Relaxed structures from a DFT study of C on O's site next to Mg on Zr's site in ZrO2 (P21/c)

They can include metastable forms and reference structures, such as a clean host or a free molecule. Learned potentials proposed many of the starting structures, and made any amorphous part.

A periodic cell (CMgO95Zr47, charge +4), relaxed in r2SCAN:
144
Lattice="-4.2817 -10.4501 -5.2588 4.2817 -10.4501 5.2588 -11.1779 5.2251 5.2588" pbc="T T T"
Zr -3.376 -10.192 -3.75
O -4.963 -9.087 -2.742
O -4.481 -11.78 -2.516
O -4.481 -6.538 -2.528
O -7.742 -9.519 -1.892
O -2.637 -14.816 -1.811
O -2.637 -9.556 -1.829
O -2.639 -4.352 -1.791
Zr -6.116 -5.521 -1.563
Zr -6.048 -10.65 -1.535
Zr -3.863 -13.292 -1.132
Zr -8.991 -8.064 -1.101
Zr -3.824 -8.04 -1.103
Zr -3.947 -3.068 -0.978
O -2.069 -17.497 -0.908
O -2.119 -12.209 -0.867
O -7.223 -12.158 -0.802
O -12.418 -6.975 -0.834
O -7.283 -6.939 -0.775
O -2.103 -6.925 -0.787
O -0.283 -9.103 -0.173
O -0.141 -19.551 -0.064
O -5.415 -14.424 -0.107
O -0.183 -14.372 -0.124
O -10.544 -9.173 -0.098
O -5.352 -9.205 -0.105
O -5.461 -4.054 -0.069
O -10.544 -3.949 -0.116
O -0.278 -3.924 -0.128
O -4.863 -11.73 0.124
O -10.087 -6.501 0.119
O -4.922 -6.535 0.116
O -3.102 -13.965 0.778
O -8.178 -8.766 0.763
O -3.004 -8.749 0.829
O -13.323 -3.455 0.83
O -8.203 -3.529 0.798
O -3.043 -3.524 0.793
Zr -1.424 -12.953 0.964
Zr -1.302 -18.105 1.056
Zr -6.485 -12.829 1.109
Zr -11.652 -7.627 1.099
Zr -6.493 -7.637 1.11
Zr -1.362 -7.54 1.095
Zr -11.624 -2.387 1.095
Zr -6.518 -2.404 1.139
Zr -1.26 -2.391 1.159
Zr 0.756 -10.084 1.256
Zr 0.924 -15.437 1.539
Zr -9.395 -10.202 1.546
Zr -4.206 -10.246 1.506
Zr -9.411 -5.02 1.531
Zr 0.931 -5.005 1.518
Zr -4.244 0.203 1.533
Zr -4.299 -15.47 1.559
Zr -4.295 -5.043 1.568
O -2.568 -16.612 1.789
O -12.823 -6.08 1.789
O -2.563 -6.102 1.833
O -7.668 -0.887 1.833
O -2.527 -0.923 1.787
O -7.666 -11.316 1.851
O -2.217 -11.309 1.886
O -7.736 -6.207 1.928
O -5.848 -14.324 2.527
O -0.696 -14.229 2.532
O -10.97 -9.094 2.529
O -5.745 -9.112 2.497
O -10.969 -3.883 2.505
O -5.839 -3.876 2.533
O -0.682 -3.855 2.515
O -5.83 1.34 2.526
O -0.457 -9.093 2.571
O -5.367 -17.016 2.744
O -5.293 -11.789 2.728
O -5.356 -6.557 2.738
O -0.235 -6.517 2.739
O -10.494 -1.345 2.732
O -5.339 -1.332 2.746
O -10.476 -11.735 2.753
O -10.507 -6.564 2.769
O 0.436 -11.677 2.92
O 2.065 -10.207 3.148
O -3.491 -14.786 3.4
O -8.633 -4.293 3.408
O -3.513 -4.335 3.443
O -8.71 -14.851 3.482
C 1.545 -11.308 3.509
O -3.475 -9.599 3.463
O -8.568 -9.436 3.461
O -8.651 0.875 3.455
Zr -12.064 -10.654 3.708
Zr -6.887 -10.672 3.706
Zr -12.121 -5.436 3.662
Zr -1.809 -5.411 3.735
Zr -12.063 -0.213 3.732
Zr -6.954 -15.89 3.751
Zr -1.841 -10.643 3.817
Zr -6.934 -5.414 3.751
Zr -6.917 -0.201 3.754
Zr -4.653 -8.017 4.132
Zr -9.799 -2.782 4.098
Zr -9.867 2.408 4.141
Zr -4.697 -13.295 4.159
Zr -9.804 -13.225 4.16
Zr -9.809 -7.999 4.186
Zr 0.387 -7.902 4.241
Zr -4.679 -2.802 4.165
O 2.085 -12.085 4.331
O -8.083 -12.149 4.442
O -2.923 -6.983 4.436
O -2.956 -12.19 4.466
O -8.094 -1.729 4.454
O -8.245 -6.683 4.77
O -6.253 -9.152 5.132
O -6.253 -3.94 5.144
O -1.122 -9.182 5.17
O -0.618 -11.772 5.341
O -5.737 -6.501 5.313
O -10.961 -11.665 5.368
O -5.753 -11.698 5.357
O -11.002 -6.455 5.391
O -0.624 -6.517 5.373
O -10.926 -1.253 5.369
O -5.764 -1.249 5.389
O -10.938 3.941 5.385
O 1.288 -8.843 5.896
O -9.037 -3.569 6.046
O -3.952 -8.708 6.072
O -3.93 -3.469 6.081
O -9.11 1.745 6.06
O -9.092 -8.583 6.185
Zr -7.21 -7.745 6.293
Zr -2.251 -7.63 6.404
Zr -7.301 -2.372 6.375
Zr -5.088 -10.259 6.801
Zr -5.124 -4.982 6.765
O -8.538 -11.282 7.065
O -3.411 -6.095 7.071
O -8.539 -0.881 7.061
O -6.674 -9.154 7.778
O -6.628 -3.803 7.757
O -6.417 -6.582 7.868
Mg -7.208 -5.253 9.097

A periodic cell (CMgO95Zr47, net moment 2 μB), relaxed in r2SCAN:
144
Lattice="-4.2817 -10.4501 -5.2588 4.2817 -10.4501 5.2588 -11.1779 5.2251 5.2588" pbc="T T T"
Zr -3.426 -10.289 -3.751
O -4.979 -9.118 -2.755
O -4.526 -11.768 -2.485
O -4.474 -6.566 -2.505
O -7.74 -9.638 -1.925
O -2.556 -4.199 -1.853
O -2.57 -14.768 -1.825
O -2.639 -9.568 -1.828
Zr -5.978 -10.64 -1.483
Zr -6.066 -5.45 -1.531
Zr -3.822 -13.287 -1.122
Zr -8.942 -8.093 -1.13
Zr -3.794 -8.047 -1.11
O -7.213 -12.17 -0.884
O -2.093 -17.376 -0.783
O -2.1 -12.172 -0.796
O -7.237 -6.981 -0.826
O -12.399 -6.949 -0.805
O -2.106 -6.919 -0.789
O -0.232 -19.603 -0.102
O -5.394 -14.39 -0.104
O -0.225 -14.392 -0.113
O -10.527 -9.187 -0.132
O -5.375 -9.188 -0.121
O -0.242 -9.189 -0.11
O -10.571 -3.969 -0.11
O -0.198 -3.997 -0.114
O -5.406 -3.943 -0.132
C -2.467 -0.996 0.001
O -4.911 -11.71 0.14
O -10.051 -6.517 0.111
O -4.923 -6.485 0.123
O -8.175 -8.768 0.747
O -3.029 -3.529 0.744
O -3.058 -13.95 0.805
O -3.057 -8.721 0.805
O -13.373 -3.515 0.817
O -8.233 -3.527 0.791
Zr -1.337 -18.054 1.107
Zr -6.484 -12.841 1.097
Zr -1.34 -12.848 1.113
Zr -11.641 -7.621 1.101
Zr -6.487 -7.605 1.108
Zr -1.327 -7.624 1.116
Zr -11.666 -2.391 1.124
Zr -6.543 -2.405 1.123
Mg -1.199 -2.665 1.158
O -2.493 -0.953 1.318
Zr -4.254 -15.447 1.527
Zr 0.911 -15.431 1.533
Zr -9.398 -10.231 1.517
Zr -4.245 -10.223 1.539
Zr -9.425 -5.016 1.526
Zr -4.206 -4.975 1.515
Zr 0.913 -5.009 1.535
Zr -4.342 0.259 1.462
Zr 0.899 -10.244 1.561
O -2.528 -16.549 1.827
O -7.683 -11.34 1.818
O -2.534 -11.34 1.831
O -7.71 -6.15 1.838
O -12.857 -6.127 1.823
O -2.521 -6.123 1.836
O -7.706 -0.896 1.84
O -5.835 -14.325 2.511
O -0.673 -14.342 2.523
O -10.963 -9.11 2.505
O -5.825 -9.1 2.505
O -0.667 -9.134 2.513
O -10.988 -3.884 2.521
O -5.818 -3.877 2.505
O -5.833 1.347 2.495
O -0.614 -3.945 2.568
O -5.35 -17.027 2.746
O -10.487 -11.8 2.749
O -0.188 -6.594 2.75
O -5.348 -1.329 2.745
O -5.362 -11.787 2.754
O -0.21 -11.798 2.797
O -10.519 -6.564 2.754
O -5.364 -6.565 2.756
O -10.514 -1.339 2.763
O -8.642 -14.78 3.43
O -3.51 -14.801 3.442
O -3.504 -9.559 3.439
O -8.615 -9.517 3.399
O 1.726 -9.458 3.365
O -8.627 -4.313 3.393
O -3.485 -4.334 3.429
O -8.646 0.887 3.437
Zr -6.923 -15.906 3.74
Zr -12.062 -10.67 3.736
Zr -6.923 -10.661 3.734
Zr -1.805 -10.689 3.74
Zr -12.099 -5.449 3.74
Zr -6.921 -5.436 3.731
Zr -1.749 -5.428 3.727
Zr -6.944 -0.226 3.743
Zr -12.064 -0.208 3.756
Zr 0.484 -8.05 4.149
Zr -4.673 -2.818 4.137
Zr -9.822 -13.275 4.173
Zr -4.717 -13.289 4.156
Zr 0.426 -13.305 4.225
Zr -9.837 -8.052 4.161
Zr -4.69 -8.043 4.157
Zr -9.847 -2.854 4.159
Zr -9.859 2.403 4.176
O -3.02 -12.184 4.448
O -8.129 -12.153 4.471
O -8.166 -6.866 4.534
O -2.972 -6.945 4.455
O -8.131 -1.726 4.472
O -6.265 -9.172 5.14
O -1.123 -9.17 5.125
O -6.246 -3.956 5.137
O -10.97 3.936 5.312
O -10.932 -11.703 5.386
O -5.801 -11.722 5.39
O -0.769 -11.724 5.403
O -10.945 -6.502 5.401
O -5.795 -6.493 5.381
O -0.637 -6.477 5.373
O -10.93 -1.303 5.393
O -5.789 -1.277 5.377
O -9.044 -8.771 6.015
O -9.03 -3.601 6.019
O -3.924 -3.475 6.05
O -3.931 -8.719 6.07
O 1.196 -8.689 6.071
O -9.058 1.712 6.063
Zr -2.221 -7.592 6.35
Zr -7.364 -7.614 6.381
Zr -7.361 -2.401 6.361
Zr -5.131 -10.221 6.792
Zr -5.109 -4.996 6.777
O -8.575 -11.341 7.117
O -3.395 -6.091 7.075
O -8.555 -0.926 7.101
O -8.667 -6.3 7.324
O -6.694 -9.099 7.774
O -6.699 -3.896 7.782
O -6.207 -6.555 7.982
Zr -7.74 -5.398 9.008
